First-principles data

Formula & Symmetry & Case & Method & Remark & Highest-frequency Γ mode without LO–TO splitting [1/cm] \\
\hline
Sr$_2$CaBr$_6$ & R$\bar{3}$m, rhombohedral & - & r2SCAN+rVV10 & without LO-TO splitting & 215 \\
NiZnP & P4/nmm, tetragonal & - & DFT (PBEsol) & without LO-TO splitting & 395 \\
Ta$_2$CaO$_6$ & P4/mmm, tetragonal & at the lattice parameters of SrTa$_2$O$_6$ & GAM & without LO-TO splitting & 821 \\
Al$_3$Ga$_2$InP$_6$ & P3m1, trigonal & - & DFT (PBEsol) & without LO-TO splitting & 458 \\
Zn$_3$MgBa$_4$Ge$_4$ & I$\bar{4}$2m, tetragonal & - & DFT (PBEsol) & without LO-TO splitting & 264 \\
WAlScO$_6$ & P$\bar{3}$1c, trigonal & - & DFT (PBEsol) & without LO-TO splitting & 811 \\
WO$_3$ & Pm$\bar{3}$m, cubic & - & HSE06 hybrid DFT & without LO-TO splitting & 573 \\
rocksalt TiC & Fm$\bar{3}$m, cubic & - & PET-OMat-S (machine-learned potential) & without LO-TO splitting & 466 \\